First-principles data

Within optB86b-vdW on r2SCAN geometries, a substitutional In impurity at the Ta site (In_Ta) in tetragonal TiTaN2 (space group I41/amd, #141) (chemically ordered alloy) (remark: not checked against measurements) is found to have a solution energy of In relative to bulk In and bulk Ta of 4.23 eV.

Ge on Ni's site in NiSi2 (space group Fm-3m) (rich limits set by the pure elements or spontaneous vacancies, ignoring other compounds) was studied in PBEsol on r2SCAN geometries (remark: not checked against measurements), where its dissolution energy of Ge from bulk Ge (Ni-rich) equals 3.86 eV and its dissolution energy of Ge from bulk Ge (Si-rich) equals 2.51 eV.

Within rev-vdW-DF2 on r2SCAN+rVV10 geometries, one triplet O2 molecule in GeO2 glass (lowest-energy site in one cell, centered 2.76 Å from the nearest atom of the pristine glass, shortest O–O contact 2.87 Å) (remark: not checked against measurements; a learned potential made the glass; the search can miss sites where the gas takes an electron or reacts) is found to have an incorporation energy relative to the isolated gas species (negative if bound) of -0.21 eV.

Within RPBE on r2SCAN geometries, a substitutional Zn impurity at the Ru site (Zn_Ru) in cubic RuSi (space group Pm-3m, #221) (chemical potentials bounded by the elemental phases or spontaneous vacancy formation, competing compounds not considered) (remark: not checked against measurements) is found to have a dissolution energy of Zn from bulk Zn (Ru-rich) of 2.45 eV and a dissolution energy of Zn from bulk Zn (Si-rich) of 1.98 eV.

Within HSE06 on r2SCAN geometries, interstitial Rh in a bond-switching model of normal-density amorphous SiO2 (charge state q = +3, electron chemical potential at midgap, average over the cells' most stable sites) (remark: not checked against measurements; the glass is a bond-switching model) is found to have a solution energy referenced to the isolated Rh atom of 5.32 eV.

Within optB86b-vdW on r2SCAN geometries, a substitutional In impurity at the Ti site (In_Ti) in hexagonal Ti2AlC (space group P63/mmc, #194) (remark: not checked against measurements) is found to have a solution energy of In relative to bulk In and bulk Ti of 3.35 eV.

Within PBEsol on r2SCAN geometries, an Ge atom inserted into amorphous Zr2Al2O7 (charge state q = +4, electron chemical potential at midgap, average over the cells' most stable sites) (remark: not checked against measurements; a learned potential made the glass) is found to have a heat of solution relative to bulk Ge of 1.34 eV and a solution energy referenced to the isolated Ge atom of -2.81 eV.

Within PBEsol on r2SCAN geometries, a Be interstitial defect (Be_i) in trigonal V2N (space group P-31m, #162) (remark: not checked against measurements) is found to have a heat of solution of Be from bulk beryllium of 2.61 eV.